Computed values

Task: estimate the r2SCAN+DMFT at 600 K with a fixed double counting result for Nb$_3$Mn$_3$ZnSi$_2$ (space group P-6, hexagonal).
Answer: magnetic ions' share of the states at the poorer edge of the gap by DMFT, taken as 0 if there is no gap or a wide band sets it 0.00 %

Q: What does PBEsol+DMFT at 600 K with a fixed double counting give for Hf$_4$CrNi$_3$As$_4$ (space group Pm, monoclinic) (double counting: fixed, bands: pbesol, kelvin: 600)?
A: The magnetic ions' share of the states at the poorer edge of the gap by DMFT, taken as 0 if there is no gap or a wide band sets it is 0.00 %.